Simulation summary

At the r2SCAN+rVV10//rev-vdW-DF2 level, the reaction Ti(C6H6)2* → Ti(cyclo[CCHCHCHCHCH])(C6H6)* + H* on Si-terminated C54-TiSi2(111) precovered with 8.8 Cl per nm² (1.82 nm² cell) (remark: the same calculation in rev-vdW-DF2 missed its lab check on clean surfaces' barriers; the layer has a lower arrangement that the search missed; the barrier may be far too high, as the path may not begin at the reactant's lowest pose; the surface itself rearranges; the layer rearranges into a higher form than its reference, and a lower one may exist; may include a further rebuilding of the surface; only an estimate, as no saddle converged; it binds differently on the clean surface) shows an energy of the transition state less that on the clean surface, both relative to the gas of 0.02 eV. At the harmonic transition-state theory on rev-vdW-DF2 level, the formation of TiCl2* and N(CH3)2* from Ti(N(CH3)2)Cl2* on Ti5Si3(0001) terminated by both Si and Ti atoms (remark: this method missed its lab check on barriers; the program warned about an electronic state) shows a log10 of the forward rate constant in s⁻¹ (200 °C) of 6.6, a log10 of the forward rate constant in s⁻¹ (300 °C) of 7.6, a log10 of the forward rate constant in s⁻¹ (400 °C) of 8.4 and a log10 of the backward rate constant in s⁻¹ (300 °C, per site at unit coverages) of 7.9. According to HSE, a cobalt substitutional in cubic diamond (C) (charge 0, spin 1/2, about C2v symmetry, nucleus: C with 4 C at 1.53 to 1.55 Å, 3.84 Å from the atom with the most spin, mean of 4 alike) has an isotropic ¹³C hyperfine coupling a of 7.70 MHz, an axial ¹³C hyperfine coupling b (A∥ = a + 2b) of 1.08 MHz, a net spin on the atom (in its Voronoi cell) of 0.007 electrons, a net s spin on the atom (in its PAW sphere) of 0.001 electrons and a net p spin on the atom (in its PAW sphere) of 0.004 electrons. According to r2SCAN+rVV10, polar orthorhombic (Pca21) Hf0.5Zr0.5O2 with Al on 9.38% of the cation sites and V on 9.38% of the cation sites (stress-free, one quasi-random Hf13Zr13Al3V3O64 cell) (remark: not checked against measurements) has a lattice constant a of 5.284 Å, a lattice constant b of 4.974 Å and a lattice constant c of 5.025 Å. At the r2SCAN on HSE06 geometries level, a cobalt substitutional on titanium in tetragonal SrTiO3 (charge +1, spin 1, about C1 symmetry, nucleus: Co with 6 O at 1.75 to 1.99 Å, part of the defect and with the most spin) (remark: transition-metal guests' couplings missed their lab check; a lower, rearranged state exists; some of the distortion may be the host's own; the orbital term is left out, and may be large; in a test radical the isotropic part was over 25% off the all-electron value) shows an isotropic ⁵⁹Co hyperfine coupling a of -88.6 MHz and an axial ⁵⁹Co hyperfine coupling b (A∥ = a + 2b) of 59.1 MHz. According to r²SCAN, an O atom (bonded to 1 Ga and 2 Zn; 2.85 Å from the defect) at interstitial H (charge -1; as H on metal; nearest metals Zn at 1.5 Å, Zn at 2.0 Å, Zn at 2.7 Å, Zn at 2.8 Å and Zn at 3.0 Å) in amorphous GaZnO_x (Ga/Zn = 1/5) (remark: not checked against measurements; a learned potential made the glass; usually not the lowest form at this charge; without the cell's charged background, about 0.2 eV higher per unit of positive charge; with the core hole its sign may differ) has an initial-state O 1s binding-energy shift (relative to its element's mean in the defect-free film) of -0.41 eV and an initial-state O 1s binding-energy shift (relative to the same atom without the defect) of -0.05 eV. According to r2SCAN+rVV10, the reaction O-H* + (O)2InMe* → (O)3In* + CH4 (later ligand exchange; following O-H* + InMe3 → O-InMe2* + CH4 and then O-H* + O-InMe2* → (O)2InMe* + CH4; the grafted In is bonded to two O and one OH of the surface) on hydroxylated α-Al2O3(0001), with 15.3 bridging OH per nm² (1.37 nm² cell) has a highest occupied level of the slab (before the step, relative to vacuum) of -5.42 eV, a lowest unoccupied level of the slab (before the step, relative to vacuum) of -0.85 eV and a change in the cell's outward dipole (at the transition state, from the surface before the step) of 0.09 e Å. At the optB88-vdW//rev-vdW-DF2 level, the conversion of adsorbed HCHO to adsorbed HCO plus adsorbed hydrogen on Ru(0001) covered beforehand by 1.3 hfac per nm² (1.59 nm² cell, hfac: hexafluoroacetylacetonate) (remark: the same calculation in rev-vdW-DF2 missed its lab check on clean surfaces' barriers; the clean surface's cell may differ in width) shows an energy of the transition state less that on the clean surface, both relative to the gas of -0.08 eV. At the PBEsol on r2SCAN+rVV10 geometries level, Ba-deficient BaZrO3 perovskite (1 Ba vacancy and 2 H on interstitial sites per 8 f.u.) (lowest arrangement found, stress-free, space group Pmm2, pseudocubic axes a ≤ b ≤ c) (remark: this method missed its lab check) shows an optical permittivity along a of 4.80, an optical permittivity along b of 4.81 and an optical permittivity along c of 4.58. At the r²SCAN level, an O atom (bonded to 4 Zn; 2.88 Å from the defect) at interstitial H (charge -1; as a hydroxyl; nearest metals Zn at 2.4 Å, Zn at 2.5 Å, Zn at 2.6 Å, Zn at 2.7 Å and In at 2.8 Å) in amorphous In-Ga-Zn-O (In:Ga:Zn = 1:1:2) (remark: not checked against measurements; a learned potential made the glass; it may ionize in a larger cell; metals trap two of the electrons, and in HSE06 such forms are almost never as stable as charge +1; without the cell's charged background, about 0.2 eV higher per unit of positive charge; with the core hole its sign may differ) shows an initial-state O 1s binding-energy shift (relative to its element's mean in the defect-free film) of -0.19 eV and an initial-state O 1s binding-energy shift (relative to the same atom without the defect) of -0.24 eV. According to rev-vdW-DF2, an ordered monolayer of the amine C10H6F17N (R-NH2 → RNH2*, R = 1H,1H,2H,2H-perfluorodecyl) on clean hexagonal La2O3(0001) slab (3.74 molecules per nm², 2 per cell) (remark: this kind of calculation missed its lab check) has a monolayer thickness (from the uncoated surface's top atom to the molecules', not counting H) of 14.2 Å. At the r²SCAN level, an O atom (of a hydroxyl; neighbours Zn at 1.97 Å (which has 3 O), In at 2.13 Å (6 O), In at 2.36 Å (6 O); H at 1.048 Å; 1.05 Å from the defect) at interstitial H (charge -1; as a hydroxyl; nearest metals Zn at 2.4 Å, In at 2.6 Å, In at 2.6 Å, In at 2.7 Å and In at 2.9 Å) in amorphous InZnO_x (In/Zn = 5/1) (remark: such values missed their lab check; a learned potential made the glass; metals trap two of the electrons, and in HSE06 such forms are almost never as stable as charge +1; includes a lasting rearrangement of the glass; the sign means little, as η is near 1) shows a quadrupole coupling C_Q of ¹⁷O of 1.64 MHz and a field-gradient asymmetry η of 0.72. According to rev-vdW-DF2, Al(C2H5)3* ⟶ Al(C2H5)2* + C2H5* on Al/Sc-terminated Al3Sc(111) with a N(CH3)2 areal density of 3.4 per nm² (1.16 nm² cell) (remark: this method missed its lab check on clean surfaces' barriers; the layer rearranges into a higher form than its reference, and a lower one may exist) has an activation barrier from the adsorbed reactant of 0.76 eV. At the ωB97X-D3(BJ) level, the pre-reactive complex for the protonolysis reaction WO(OH)3Cl + H2O → WO(OH)4 + HCl in the gas phase (singlet) shows a H-Cl distance (bond that the reaction forms) of 3.05 Å and a H-Cl Mayer bond order (bond that the reaction forms) of 0.00. At the r2SCAN+rVV10//rev-vdW-DF2 level, Co(CH2CHCH2)(CO)3 on Si-terminated CoSi2(111) with 6.1 I atoms per nm² preadsorbed (1.49 nm² cell) (remark: the same calculation in rev-vdW-DF2 missed its lab check on clean surfaces; the search may have missed a lower arrangement of the layer) shows an adsorption energy (negative if bound) of -0.51 eV and a change in adsorption energy from the clean surface (positive if weaker) of 0.11 eV. At the GGA-PBEsol level, the band of the bend of OH bonded to Si (mixed with the rock of CH3 bonded to Si; 2 modes per cell) on α-cristobalite SiO2(101) surface with 2.4 trimethylsiloxy and 2.4 OH groups per nm² (1.6 nm² cell) (remark: not checked against measurements; one of several forms of this termination; less sure, as it couples to atoms that were held; rough, from few k-points) shows an infrared intensity (per cell, summed over both in-plane directions) of 120 km/mol. According to DD-r2SCAN, an iridium substitutional on titanium in rutile TiO2 (net spin 3 μB at charge +2 and 2 μB at charge +1) (remark: depends on the cell's size; the host also self-traps holes; from an extrapolated curve; such barriers missed their lab check, and real ones can be far lower) has a classical capture barrier from the configuration-coordinate curves (hole capture at charge +1) of 0.03 eV. At the TASK on r2SCAN geometries level, Sn-doped InP (F-43m, 3.1×10²⁰ cm⁻³, 1.56% of P sites substituted) (periodic array of neutral dopants, at the undoped r2SCAN+rVV10 lattice, no spin-orbit coupling) (remark: not checked against measurements; its carriers are neither clearly free nor bound; the valence band edge is ill-defined) shows a shift on doping of the lowest level into which the valence band edge splits (majority spin) of -0.186 eV, a spectral weight of the lowest level into which the valence band edge splits (majority spin) of 45 %, a shift on doping of the second-lowest level into which the valence band edge splits (majority spin) of 0.234 eV and a spectral weight of the second-lowest level into which the valence band edge splits (majority spin) of 54 %. According to DD-r2SCAN, a nitrogen–nitrogen defect pair (N_O–N_O) in HfZrO4 in Pc, monoclinic (an ordered alloy, in its lowest form at each charge) (remark: the supercell may bias an open shell's anisotropy; not checked against measurements) has a lowest principal value of the elastic dipole (positive if it expands the crystal) (charge +1, Fermi level at the valence band top) of 1.8 eV, a middle principal value of the elastic dipole (positive if it expands the crystal) (charge +1, Fermi level at the valence band top) of 7.8 eV and a highest principal value of the elastic dipole (positive if it expands the crystal) (charge +1, Fermi level at the valence band top) of 14.7 eV. At the r2SCAN-D4/SMD//B3LYP-D4 level, F⁻-induced scission of the Ge-H bond of GeH(GeH3)F-H (a Ge model cluster) in water (3 further explicit waters, etchant at 1 mol/L, an alternative to the lowest path found, direct path with no adduct) (remark: this method missed its lab check; ωB97M-V's barriers for Ge and SiGe are far above those from measured etch rates) shows a Gibbs energy barrier at 25 °C (largest rise from the reactants or any minimum reached first) of 150.1 kJ/mol. At the r2SCAN+rVV10 level, a surface O atom (bonded to H and Zn, and to Al of the adsorbate; 0.2 Å above the adsorbate-free surface's top heavy atom) beside the adsorbed product of the step O-H* + AlMe2(OiPr) → O-AlMe(OiPr)* + CH4 on ZnO(10-10) (wurtzite), hydroxylated, with 3.0 terminal OH/nm², 3.0 bridging OH/nm² and 3.0 H2O/nm² (coverage 0.75 per nm²) (remark: the product may have lower forms) shows a bond length O-H of 0.96 Å, a bond length O-Zn of 1.96 Å and a bond length O-Al (to the adsorbate) of 1.81 Å. At the HSE level, As on Si's site with added H near the interface of SiO2 on Si0.75Ge0.25(001) strained to Si (3.5 Å into the Si0.75Ge0.25 from interface 1) (remark: one site in one model; shallow levels aren't counted; the passivant doesn't stay bonded at the defect; its depth differs with its charge) shows a stable charge across the gap of Si0.75Ge0.25 of 0.00 e. According to r²SCAN, P substituting for Al at the RuAl(110)/Ta-terminated WC-type TaN(0001) coincidence interface (substituting on the most open Al site, one solute atom per 1.51 nm², matched at 6:10 surface cells, rotated by 24.7°, TaN strained by 1.6% and -0.5%) (remark: not checked against measurements; an idealized interface, with no sites tried inside the TaN) has a segregation energy from a substitutional site in bulk RuAl (negative if bound) of 0.29 eV. At the RPBE level, diffusion of the pair of substitutional Cl and a vacancy on Cu sites along the (112)[1-10] symmetric tilt grain boundary in θ-CuAl2 (remark: not checked against measurements; the defect's lowest form includes an antisite, and might come apart) shows a segregation energy from the same defect in bulk CuAl2 (negative if bound) of -1.21 eV. At the r²SCAN level, an O atom (bonded to 2 Ga and 1 Zn; 2.87 Å from the defect) at interstitial H (charge +1; as a hydroxyl; nearest metals Ga at 2.3 Å, Zn at 2.3 Å, Zn at 2.7 Å, Ga at 2.8 Å and In at 3.0 Å) in a-InGaZnO4 (low density, 5.53 g/cc) (remark: not checked against measurements; a learned potential made the glass; without the cell's charged background, about 0.2 eV higher per unit of positive charge; with the core hole its sign may differ) shows an initial-state O 1s binding-energy shift (relative to its element's mean in the defect-free film) of 0.33 eV and an initial-state O 1s binding-energy shift (relative to the same atom without the defect) of 0.01 eV. According to r2SCAN + harmonic transition-state theory, He_i migration in Pt in Fm-3m, cubic (remark: not checked against measurements; run without spin, though r2SCAN would give the crystal moments; in at least one functional the barrier is too small to resolve; rough, as the barrier is comparable to kT; most of the impurity would be trapped at vacancies, so a measured diffusivity would be lower) has a log10 of the diffusivity in m²/s (100 °C) of -7.0, a log10 of the diffusivity in m²/s (400 °C) of -6.9, a log10 of the diffusivity in m²/s (800 °C) of -6.9, an activation energy of diffusion (Arrhenius slope at 400 °C) of 0.01 eV and a log10 of the diffusion prefactor D0 in m²/s (400 °C) of -6.9. According to r2SCAN+rVV10, the reaction NH2* + H2O2 → OOH* + NH3 (surface group's replacement) on amorphous Si3N4 with 4.3 NH2 and 4.3 NH per nm² (1.16 nm² cell) (remark: one patch of a glass that a learned potential made) has a zero-point correction to the activation barrier (from the adsorbed state) of 0.02 eV, a zero-point correction to the transition-state energy (relative to the separated reactants) of 0.11 eV and a zero-point correction to the adsorption energy before reaction of 0.09 eV. According to r²SCAN, Re-segregated Mo(110)/wz-AlN(000-1) coincidence interface, N-terminated (one solute atom per 0.84 nm², matched at 6:5 surface cells, rotated by 19.5°, AlN strained by 1.4% and -0.6%) (remark: not checked against measurements; an idealized interface, with no sites tried inside the AlN) has a free-surface segregation energy from a substitutional site in bulk Mo (negative if bound) (solute on the Mo fracture surface) of 0.00 eV. At the rev-vdW-DF2 with HSE06 band edges level, a vanadium substitutional on zinc in cubic ZnTe (with the pure elements as reservoirs) (remark: not checked against measurements) shows a formation energy with Fermi level in mid gap of 1.67 eV and a most stable charge with Fermi level in mid gap of 0.00 e. At the ωB97X-D3(BJ) level, the gas-phase protolysis WH2Cp2 + CH3C(O)OH → WH2(CH3C(O)O)Cp + CpH shows a reaction entropy at 298 K and 1 bar of 26.4 J/(mol K) and a zero-point contribution to the reaction enthalpy of -8.0 kJ/mol. According to DD-RSH-CAM + a hydrogenic model with r2SCAN's band mass, an iodine substitutional on tellurium in tellurobismuthite (Bi2Te3) (on the 3a site with 6 Bi neighbours at a mean 3.27 Å) (remark: spin-orbit coupling matters here, and is left out; this method missed its lab check) has a transition level above valence band (+1/0) of 0.70 eV and a transition level below conduction band (+1/0) of 0.00 eV. According to HISS, a cobalt substitutional on indium in cubic In2O3 (on the In site with 6 O neighbours at a mean 2.18 Å, net spin 4 μB at charge 0 and 3 μB at charge -1) has a mass-weighted displacement ΔQ between the charge states (0/-1) of 1.67 amu^½ Å and a largest displacement of an atom between the charge states (0/-1) of 0.18 Å.